Simulation summary

We ran hybrid DFT (HSE06) on SrNb₂O₆ (space group P3̄1m, no. 162) and found that its heat of formation is -3.02 eV per atom.
We ran r²SCAN+D3(BJ) on a sheet of HfTiSe2Te2 (space group Cm) (1 layer) and found that its heat of formation is -1.06 eV per atom.
When In₂Ga₂Te₃S₃ (space group Cm, no. 8) is calculated with rev-vdW-DF2, the heat of formation is -0.43 eV per atom.
We ran DFT (LDA) on CoAg₃Ti₄ (space group C222, no. 21) (remark: doubtful: it includes the strain energy of another functional's geometry) and found that its heat of formation is 0.06 eV per atom.
When BaInAgSSe₂ (space group Cmcm, no. 63) is calculated with MS0 (remark: doubtful: it includes the strain energy of another functional's geometry), the heat of formation is -0.97 eV per atom.
We ran PBEsol+D3(BJ) on InGa₂As₂Sb (space group Imm2, no. 44) (remark: doubtful: it includes the strain energy of another functional's geometry) and found that its heat of formation is -0.12 eV per atom.
When Mo₂Ir₅Pt (space group Amm2, no. 38) is calculated with hybrid DFT (HSE06) (remark: doubtful: it includes the strain energy of another functional's geometry), the heat of formation is -0.33 eV per atom.
We ran PET-OMat-S (machine-learned potential) on Ru2CoCu (space group P-6m2) and found that its heat of formation is 0.21 eV per atom.
We ran hybrid DFT (HSE06) on RuRh4Pt4 (space group I4/mmm) (remark: doubtful: it includes the strain energy of another functional's geometry) and found that its heat of formation is -0.02 eV per atom.
We ran hybrid DFT (HSE06) on ScInTe₃ (space group Cmc2₁, no. 36) (remark: doubtful: it includes the strain energy of another functional's geometry) and found that its heat of formation is -0.94 eV per atom.
We ran DFT (LDA) on Ba2CaMgCd2P2As2 (space group Cm) (remark: doubtful: it includes the strain energy of another functional's geometry) and found that its heat of formation is -0.86 eV per atom.
We ran N12 on Hf5ZrS3 (space group R3) and found that its heat of formation is -1.01 eV per atom.
When KTlCl₄ (space group I4₁/a, no. 88) is calculated with hybrid DFT (HSE06), the heat of formation is -1.23 eV per atom.
We ran DFT (r2SCAN) on Cs₃VO₂S₂ (space group Imm2, no. 44) (remark: doubtful: it relaxed to a cell whose proportions differ from the given one's by over 8%) and found that its heat of formation is -1.88 eV per atom.
We ran r²SCAN+rVV10 on FePd₃Cu (space group Cmcm, no. 63) and found that its heat of formation is -0.17 eV per atom.
When a 2D sheet of CaTlTeI (space group R3m, no. 160) (1 ML) is calculated with rVV10, the heat of formation is -1.15 eV per atom.
When HgGeO3 (space group R-3c) is calculated with PBEsol+D3, the heat of formation is -1.37 eV per atom.
Experiment gives SnO2 (tetragonal, P42/mnm) a formation enthalpy of -577.6 kJ/mol, or -1.995 eV/atom (298.15 K). When SnO2 (space group P6222) is calculated with DFT-PBEsol, the heat of formation is -1.29 eV per atom.
When BaAg₂Al (space group P6₃/mmc, no. 194) is calculated with MACE-MPA-0 (machine-learned potential), the heat of formation is -0.25 eV per atom.
We ran hybrid DFT (HSE06) on IrRh₆Co₇ (space group P3m1, no. 156) (remark: doubtful: the cell isn't fully relaxed) and found that its heat of formation is -0.11 eV per atom.
When BaSrMgS2I2 (space group I4mm) is calculated with hybrid DFT (HSE06), the heat of formation is -1.94 eV per atom.
In experiments on BaTiO3 (P4mm), the formation enthalpy is -1659.8 kJ/mol (298 K). We ran DFT-PBEsol on hexagonal BaTiO₃ (space group P6₃/mmc, no. 194) and found that its heat of formation is -3.21 eV per atom.
When Pt2AgGa2 (space group P4/mbm) is calculated with DFT-PBEsol, the heat of formation is -0.49 eV per atom.
We ran DFT (r2SCAN) on M-type GdTaO4 (space group C2/c) and found that its heat of formation is -3.51 eV per atom.
When VSn₂S₄Se₂ (space group C2/m, no. 12) is calculated with r²SCAN+D3(BJ), the heat of formation is -0.62 eV per atom.
When ScZr2Rh4Zn (space group R-3m) is calculated with DFT-PBEsol, the heat of formation is -0.82 eV per atom.
When Mg2LaPd2 (space group I4/mmm) is calculated with PET-OMat-S (machine-learned potential), the heat of formation is -0.66 eV per atom.
We ran optB88-vdW on Ta₂MoSi₂C₅ (space group P3m1, no. 156) (remark: doubtful: it includes the strain energy of another functional's geometry) and found that its heat of formation is 0.08 eV per atom.
When Ta₃Nb₃Ga₂N₂ (space group Cm, no. 8) is calculated with PET-OMat-S (machine-learned potential), the heat of formation is -0.68 eV per atom.
We ran DFT (r2SCAN) on InGaSSe (space group P2/m, no. 10) (remark: doubtful: it relaxed to a cell whose proportions differ from the given one's by over 8%) and found that its heat of formation is -0.65 eV per atom.
We ran PET-MAD-S 1.6 (machine-learned potential) on V₂ZnN (space group P6₃/mmc, no. 194) and found that its heat of formation is -0.76 eV per atom.
We ran DFT (r2SCAN) on Ni₇Ge (space group P6̄m2, no. 187) and found that its heat of formation is -0.07 eV per atom.